Simulation summary

ordered K2PbSTe0.5Se0.5 (#6)
functional: r²SCANh+SOC
remark: doubtful: it includes the strain energy of another functional's geometry
energy of mixing from K2PbSSe and K2PbSTe in the P21/m structure: 2.199 meV/atom